| Formula | Space group | Theory | Calculated energy band gap [eV] |
|---|---|---|---|
| cubic cesium hexafluorosilicate | Fm-3m | GW (G0W0 from HSE06) | 11.63 |